DFT results

When polar orthorhombic (Pca21) Hf0.5Zr0.5O2 with Er on 6.25% of the cation sites and compensating vacancies on 1.56% of the O sites (coherently strained (111) film, -2% biaxial, disorder represented by one Hf15Zr15Er2O63 quasirandom cell, single ferroelectric domain, 1-axis long, 3-axis parallel to the fluorite-referenced polarization) is calculated with r2SCAN+rVV10 (remark: not checked against measurements), the piezoelectric constant e33 is -1.81 C/m², the piezoelectric constant e31 is -0.84 C/m², the piezoelectric constant e32 is -1.67 C/m², the piezoelectric constant e15 is -0.08 C/m² and the piezoelectric constant e24 is 0.73 C/m².
We ran r²SCAN on wurtzite AlN with 25% Sr and 25% Hf on the cation sublattice (cell and ions relaxed to zero stress, one Al24Sr12Hf12N48 SQS cell, single ferroelectric domain) (remark: not checked against measurements) and found that its piezoelectric constant e33 is 1.65 C/m², its piezoelectric constant e31 is -0.40 C/m², its piezoelectric constant e15 is -0.30 C/m² and its piezoelectric constant e31,f of a clamped film is -1.41 C/m².
We ran PBEsol on polar o-phase HfO2 (Pca2_1) doped with Sc on 6.25% of cation sites, with 1.56% of the O sites vacant for charge compensation and a further 1.56% vacant uncompensated (cell and ions relaxed to zero stress, single Hf30Sc2O62 SQS cell, single-domain state, 1 along the long axis, 3 along P measured from the fluorite phase) (remark: not checked against measurements) and found that its piezoelectric constant e33 is -1.29 C/m², its piezoelectric constant e31 is -1.27 C/m², its piezoelectric constant e32 is -1.25 C/m², its piezoelectric constant e15 is -0.18 C/m² and its piezoelectric constant e24 is 0.69 C/m².
We ran PBEsol on wurtzite-structure GaN with 33.3% of its cation sites occupied by La (cell and ions relaxed to zero stress, one Ga32La16N48 SQS cell, single ferroelectric domain) (remark: not checked against measurements) and found that its piezoelectric constant e33 is 1.14 C/m², its piezoelectric constant e31 is -1.12 C/m², its piezoelectric constant e15 is -0.76 C/m² and its piezoelectric constant e31,f of a clamped film is -1.69 C/m².
When polar orthorhombic (Pca21) HfO2 with Ce on 6.25% of the cation sites, with the dopants filling adjacent cation planes in turn, normal to the polar phase's b axis (stress-free, Hf30Ce2O64 cell, single domain, axis 1 the long one and 3 along the polarization as counted from fluorite) is calculated with HSE06 (remark: not checked against measurements), the piezoelectric constant e33 is -1.43 C/m², the piezoelectric constant e31 is -1.87 C/m², the piezoelectric constant e32 is -1.46 C/m², the piezoelectric constant e15 is -0.29 C/m² and the piezoelectric constant e24 is 0.53 C/m².
We ran r²SCAN on wurtzite Al0.75Sc0.25N with 4.17% Ca and 4.17% Zr on the cation sublattice (cell and ions relaxed to zero stress, one Al32Sc12Zr2Ca2N48 SQS cell, single ferroelectric domain) (remark: not checked against measurements) and found that its piezoelectric constant e33 is 2.23 C/m², its piezoelectric constant e31 is -0.69 C/m², its piezoelectric constant e15 is -0.29 C/m² and its piezoelectric constant e31,f of a clamped film is -1.92 C/m².
We ran r²SCAN on wurtzite AlN with 8.33% Ga and 8.33% Y on the cation sublattice (cell and ions relaxed to zero stress, one Al40Ga4Y4N48 SQS cell, single ferroelectric domain) (remark: not checked against measurements) and found that its piezoelectric constant e33 is 1.51 C/m², its piezoelectric constant e31 is -0.58 C/m², its piezoelectric constant e15 is -0.36 C/m² and its piezoelectric constant e31,f of a clamped film is -1.08 C/m².
When wurtzite GaN with 4.17% Zn and 2.08% Ta on the cation sublattice (cell and ions relaxed to zero stress, one Ga45Zn2TaN48 SQS cell, single ferroelectric domain) is calculated with HSE06 (remark: not checked against measurements), the piezoelectric constant e33 is 0.79 C/m², the piezoelectric constant e31 is -0.41 C/m², the piezoelectric constant e15 is -0.28 C/m² and the piezoelectric constant e31,f of a clamped film is -0.61 C/m².
We ran PBEsol on wurtzite AlN with Er on 25% of the cation sites (stress-free, one quasi-random Al36Er12N48 cell, single domain) (remark: not checked against measurements) and found that its piezoelectric constant e33 is 2.04 C/m², its piezoelectric constant e31 is -0.75 C/m², its piezoelectric constant e15 is -0.37 C/m² and its piezoelectric constant e31,f of a clamped film is -1.76 C/m².
We ran r²SCAN on Pca2₁ ZrO2 ((111) layer strained biaxially by 0%, no domain walls, long axis as 1 and polarization direction as 3, fluorite taken as the nonpolar reference) (remark: not checked against measurements) and found that its piezoelectric constant e33 is -1.49 C/m², its piezoelectric constant e31 is -1.94 C/m², its piezoelectric constant e32 is -1.91 C/m², its piezoelectric constant e15 is -0.31 C/m² and its piezoelectric constant e24 is 0.74 C/m².
We ran r2SCAN+rVV10 on wurtzite-structure GaN with 16.7% of its cation sites occupied by B ((0001) monodomain film, in-plane biaxial strain -2%, a single quasi-random Ga40B8N48 configuration) (remark: not checked against measurements) and found that its piezoelectric constant e33 is -0.13 C/m², its piezoelectric constant e31 is -0.60 C/m², its piezoelectric constant e15 is -0.37 C/m² and its piezoelectric constant e31,f of a clamped film is -0.57 C/m².
We ran LDA on wurtzite GaN with 25% Ca and 25% Hf on the cation sublattice (cell and ions relaxed to zero stress, one Ga24Ca12Hf12N48 SQS cell, single ferroelectric domain) (remark: not checked against measurements) and found that its piezoelectric constant e33 is 2.10 C/m², its piezoelectric constant e31 is -0.58 C/m², its piezoelectric constant e15 is -0.28 C/m² and its piezoelectric constant e31,f of a clamped film is -2.16 C/m².
We ran r²SCAN on vacancy-compensated Be-doped wurtzite GaN (Be on 6.25% of cation sites, vacancies on 2.08% of N sites) (cell and ions relaxed to zero stress, one Ga45Be3N47 SQS cell, single ferroelectric domain) (remark: not checked against measurements) and found that its piezoelectric constant e33 is 0.73 C/m², its piezoelectric constant e31 is -0.37 C/m², its piezoelectric constant e15 is -0.25 C/m² and its piezoelectric constant e31,f of a clamped film is -0.54 C/m².
We ran r2SCAN+rVV10 on wurtzite AlN with Mg on 8.33% of the cation sites and Si on 8.33% of the cation sites ((0001) film at -1% biaxial strain, one quasi-random Al40Mg4Si4N48 cell, single domain) (remark: not checked against measurements) and found that its piezoelectric constant e33 is 1.31 C/m², its piezoelectric constant e31 is -0.65 C/m², its piezoelectric constant e15 is -0.39 C/m² and its piezoelectric constant e31,f of a clamped film is -1.01 C/m².
We ran r²SCAN on Pca2₁ Hf0.5Zr0.5O2 with Ca on 6.25% and Nb on 12.5% of the cation sites (cell and ions relaxed to zero stress, single Hf13Zr13Nb4Ca2O64 SQS cell, single-domain state, 1 along the long axis, 3 along P measured from the fluorite phase) (remark: not checked against measurements) and found that its piezoelectric constant e33 is -1.61 C/m², its piezoelectric constant e31 is -2.37 C/m², its piezoelectric constant e32 is -1.88 C/m², its piezoelectric constant e15 is -0.26 C/m² and its piezoelectric constant e24 is 0.89 C/m².
When wurtzite AlN with Sr on 8.33% of the cation sites and Ti on 8.33% of the cation sites (stress-free, one quasi-random Al40Sr4Ti4N48 cell, single domain) is calculated with HSE06 (remark: not checked against measurements), the piezoelectric constant e33 is 1.48 C/m², the piezoelectric constant e31 is -0.47 C/m², the piezoelectric constant e15 is -0.35 C/m² and the piezoelectric constant e31,f of a clamped film is -1.03 C/m².
When wurtzite-structure AlN with 33.3% of its cation sites occupied by La ((0001) monodomain film, in-plane biaxial strain -1%, a single quasi-random Al32La16N48 configuration) is calculated with r²SCAN (remark: not checked against measurements), the piezoelectric constant e33 is 0.91 C/m², the piezoelectric constant e31 is -0.81 C/m², the piezoelectric constant e15 is -0.83 C/m² and the piezoelectric constant e31,f of a clamped film is -1.20 C/m².
When wurtzite-structure GaN with 2.08% of its cation sites occupied by B (cell and ions relaxed to zero stress, one Ga47BN48 SQS cell, single ferroelectric domain) is calculated with PBEsol (remark: not checked against measurements), the piezoelectric constant e33 is 0.73 C/m², the piezoelectric constant e31 is -0.42 C/m², the piezoelectric constant e15 is -0.28 C/m² and the piezoelectric constant e31,f of a clamped film is -0.60 C/m².
We ran PBEsol on Pca2₁ ZrO2 with Y on 6.25% and Nb on 6.25% of the cation sites (coherently strained (001) film, +2% biaxial, disorder represented by one Zr28Y2Nb2O64 quasirandom cell, single ferroelectric domain, 1-axis long, 3-axis parallel to the fluorite-referenced polarization) (remark: not checked against measurements) and found that its piezoelectric constant e33 is -2.31 C/m², its piezoelectric constant e31 is -3.25 C/m², its piezoelectric constant e32 is -2.28 C/m², its piezoelectric constant e15 is -0.61 C/m² and its piezoelectric constant e24 is 0.64 C/m².
We ran LDA on wurtzite GaN with 16.7% Mg and 16.7% Hf on the cation sublattice ((0001) monodomain film, in-plane biaxial strain +2%, a single quasi-random Ga32Mg8Hf8N48 configuration) (remark: not checked against measurements) and found that its piezoelectric constant e33 is 2.46 C/m², its piezoelectric constant e31 is -0.41 C/m², its piezoelectric constant e15 is -0.19 C/m² and its piezoelectric constant e31,f of a clamped film is -1.73 C/m².
We ran r²SCAN on wurtzite ZnO with 8.33% Li and 8.33% Al on the cation sublattice (cell and ions relaxed to zero stress, one Zn40Li4Al4O48 SQS cell, single ferroelectric domain) (remark: not checked against measurements) and found that its piezoelectric constant e33 is 1.18 C/m², its piezoelectric constant e31 is -0.64 C/m², its piezoelectric constant e15 is -0.46 C/m² and its piezoelectric constant e31,f of a clamped film is -1.24 C/m².
We ran HSE06 on wurtzite ZnO with Sr on 4.17% of the cation sites (stress-free, one quasi-random Zn46Sr2O48 cell, single domain) (remark: not checked against measurements) and found that its piezoelectric constant e33 is 1.19 C/m², its piezoelectric constant e31 is -0.56 C/m², its piezoelectric constant e15 is -0.44 C/m² and its piezoelectric constant e31,f of a clamped film is -1.16 C/m².
When polar orthorhombic (Pca21) Hf0.5Zr0.5O2 with La on 6.25% of the cation sites and compensating vacancies on 1.56% of the O sites (coherently strained (001) film, +1% biaxial, disorder represented by one Hf15Zr15La2O63 quasirandom cell, single ferroelectric domain, 1-axis long, 3-axis parallel to the fluorite-referenced polarization) is calculated with r2SCAN+rVV10 (remark: not checked against measurements), the piezoelectric constant e33 is -1.81 C/m², the piezoelectric constant e31 is -2.15 C/m², the piezoelectric constant e32 is -1.82 C/m², the piezoelectric constant e15 is -0.46 C/m² and the piezoelectric constant e24 is 0.53 C/m².
We ran LDA on the polar Pca2₁ phase of ZrO2 with 12.5 cat.% La and compensating vacancies on 3.12% of O sites, the La filling adjacent cation planes perpendicular to b in turn (at zero stress, Zr28La4O62 supercell without domain walls, tensor axes: 1 long axis, 3 along P (P = 0 in fluorite)) (remark: not checked against measurements; linear only in small strains; functionals disagree widely) and found that its piezoelectric constant e33 is -0.49 C/m².